{"formula": "Ba₄Ga₅Zn₃", "sg": "P6̄m2", "xc": "r2SCAN meta-GGA", "lightness index L*": 71, "color coordinate a*": 14, "yellowness (b*)": 3, "lowest of the three principal plasma energies [eV]": 1.36, "total solar absorptance of a smooth, flat surface [%]": 46, "−ε′/ε″ (633 nm)": 0.57}